Computed values

crystal; symmetry; case; method; remark; result
Ge4Si; No. 12; -; DFT (PBEsol); -; "unit-cell edge length a 13.20 angstrom; lattice parameter b 3.991 angstrom; c 9.752 angstrom"
NiCO3; R-3c; neutral Ni vacancy, 30-atom cell, from the pure elements; r2SCAN meta-GGA; doubtful: it includes the strain energy of another functional's geometry; defect formation enthalpy ΔHf 4.63 eV
PbSnSSe(11-20); No. 156; 6.2 Å film; DFT (PBE); doubtful: it includes the strain energy of another functional's geometry; surface energy σ 0.34 J/m²
ScNbP2Br2; No. 6; ultrathin sheet, 2 layers; DFT-LDA; doubtful; conduction band minimum below the vacuum level 5.02 eV
CdHgSSe; No. 160; -; DFT (PBE); -; volume per atom 28.7 Å^3/atom
MgO; -; thin film exposing the (0001) face, about 11 Å thick, with Ni for the outermost Mg; DFT-LDA; -; magnetic moment 0.36 μB per atom
Si2GeC; No. 115; -; DFT (PBEsol); -; electronic density of states near the Fermi level (within about 0.4 eV) 0.202 states/eV per atom
CoCu2(110); No. 12; 4.7 Å film; r2SCAN meta-GGA; -; work function φ 4.21 eV
Mg2Si(110); No. 225; 6.7 Å film; DFT (PBEsol); doubtful; work function φ 4.14 eV
HfTiGeSi3(100); No. 5; 8.7 Å film; DFT (PBE); doubtful; electronic density of states near the Fermi level (within about 0.2 eV) 0.491 states/eV per atom
CaCN2; R-3m; (11-20) surface, 9.3 Å film; HSE06@PBE; -; conduction band minimum below the vacuum level 1.30 eV
Na6ZnSn2(010); No. 12; 11.0 Å film; DFT (PBE); -; surface energy σ 0.35 J/m²